crystal & symmetry & system & functional & volume [Å³ per atom] \\
\hline
TiGe$_{3}$O$_{8}$ & C2 & - & hybrid DFT (HSE06) & 17.4 \\
Mo$_{2}$Be$_{3}$Si & P4$_{3}$32 & - & DFT (r2SCAN) & 10.9 \\
RhPd$_{3}$ZnIn$_{3}$ & Fd-3m & - & r2SCAN+rVV10 & 16.2 \\
Ac$_{5}$Si$_{3}$ & P6$_{3}$/mcm & - & DFT (r2SCAN) & 34.3 \\
Sr$_{16}$Hf$_{7}$TeO$_{32}$ & Pm & spin-unpolarized & PBE0 & 15.4 \\
ordered Mg$_{0.2}$Zn$_{0.8}$S & Pmn2$_{1}$ & - & DFT (r2SCAN) & 19.3 \\
Mg15BeO16 & R3m & - & r2SCAN0 & 9.0 \\
Pt$_{2}$AuSe$_{6}$ & C2/m & - & r2SCAN+rVV10 & 20.7 \\